Simulation summary

lone aluminum adatom on suspended monolayer 1H-MoS<sub>2</sub> with one Mo and three of its coordinating S atoms missing, cut from the upper surface was studied in RPBE on r2SCAN+rVV10 geometries (remark: the same calculation in r2SCAN+rVV10 missed its lab check), where its E<sub>sheet</sub> + E<sub>free</sub> atom − E<sub>sheet</sub>+atom at the most stable site equals 3.94 eV and its lowest-energy-site energy with respect to an adatom on the pristine monolayer equals -2.95 eV.
Within PBE0-D3(BJ)//ωB97X-D3(BJ), the gas-phase ion-pair formation e⁻ + Ti(OMe)3 → Ti(OMe)2⁺ + OCH3⁻ + e⁻ (remark: not checked against measurements) is found to have an E<sub>th</sub> (thermochemical, 0 K) of 9.45 eV.
Cu<sub>Hf</sub> in HZO in No. 7 (net spin 3 μB at charge +2 and 4 μB at charge +1, in a metastable form at charge +2) was studied in HISS (remark: the same atoms are lower as another defect; may be a broken-symmetry spin state; one charge is never the lowest (negative U); the spin is unsure; such values missed their lab check), where its free-to-bound emission linewidth at 0 K (electron capture in charge state +2) equals 0.55 eV.
Within ωB97M-V//ωB97X-D3(BJ), the gas-phase dissociation MoF5(NHtBu)⁺ → MoF4(NHtBu) + F⁺ (remark: not checked against measurements; the ion is at best metastable) is found to have a D(0 K) of 11.03 eV.